DFT-LDA run on SnSi2Ge3 (space group P3m1), substitutional Sb on the Ge site (next to 1 Ge and 3 Sn), substituted fraction x = 1/12 finished: substitutional energy = 0.77 eV
DFT (PBE) run on wurtzite InSb(10-10), slab thickness = 12.0 Å (remark: doubtful: it includes the strain energy of another functional's geometry) finished: surface energy = 0.33 J m⁻²
r2SCAN meta-GGA run on In3AlGa4As8 (space group Pm) finished: me* = 0.06 m_e
DFT (PBEsol) run on AgZn2 (space group P63/mmc) finished: volume = 14.7 Å^3/atom
r2SCAN meta-GGA run on MnP-type PtGe (space group Pnma), (001) surface, 9.1 Å film finished: average nearest-neighbor distance = 2.484 Å, separation of the film's two opposite outermost atomic planes = 8.375 Å, shortest interatomic distance = 2.447 Å
SevenNet-0+D3(BJ) (machine-learned potential) run on SnPtS2Se2 (space group C2/m) finished: volume = 22.0 Å^3/atom
SevenNet-l3i5 (machine-learned potential) run on KNaZn2F6 (space group Fm-3m) finished: K0 = 73 GPa
PW91 run on BaAu2PbO4(010) (space group C2/m), slab thickness = 5.7 Å finished: density of states within about 0.2 eV of the Fermi energy = 0.614 states/eV per atom
DFT (PBE) run on CoAl (space group P4/mmm), neutral vacancy on the Co sublattice, 32-atom supercell at -0.5% (001) epitaxial strain finished: average nearest-neighbor outward relaxation at the defect site = -0.064 Å, max. displacement of host atoms = 0.064 Å
DFT (PBE) run on NiFe(100) (space group C2/m), slab thickness = 8.3 Å finished: density of states within about 0.2 eV of the Fermi energy = 1.030 states/eV per atom, spin polarisation in the vicinity of the Fermi level = -67.98 %, maximum local spin moment = 2.803 Bohr magnetons
DFT (PBEsol) run on GaN(10-10), slab thickness = 11.2 Å (remark: doubtful: it includes the strain energy of another functional's geometry) finished: surface energy = 1.86 J m⁻²
r2SCAN meta-GGA run on MgCu2-type ZrZn2 (remark: doubtful) finished: density of states within about 0.4 eV of the Fermi energy = 0.921 states/eV per atom
r2SCAN meta-GGA run on NbTi3Si3Ge (space group Pm) finished: density of states within about 0.4 eV of the Fermi energy = 0.522 states/eV per atom
PBE+D3(BJ) run on rhombohedral Sb2Se3 (space group R-3m), neutral Se-on-Sb antisite, 35-atom host supercell finished: theoretical occupied-unoccupied gap = 0.000 eV
MACE-MPA-0 (machine-learned potential) run on HfWN2 (space group P-6) finished: G_VRH = 49.78 GPa, Young's modulus E in the Hill approximation = 139.8 GPa, elastic modulus C11 = 293.7 GPa, elastic modulus C12 = 265.5 GPa, elastic modulus C13 = 147.5 GPa, elastic modulus C33 = 476.6 GPa
MACE-MPA-0 (machine-learned potential) run on NaAlI4 (space group Pnma), neutral vacancy on the Na sublattice, 24 atoms per supercell, pure elements as reference finished: E_form = 2.72 eV